When the complex of an interstitial C atom and a substitutional P_Ru defect in ruthenium (Ru) [P63/mmc] (cell with 96 lattice sites, defect–defect distance 4.55 Å, 1 bridging host atom, C 6-fold coordinated to Ru) is calculated with r2SCAN, the change in relaxation volume upon pair formation is -0.2 Å3, the maximum displacement d_max of the host atoms is 0.20 Å, the Bader charge on C is -0.83 e, the shortest carbon-ruthenium distance is 1.97 Å, the Bader charge on P is -0.34 e and the shortest phosphorus-ruthenium distance is 2.53 Å.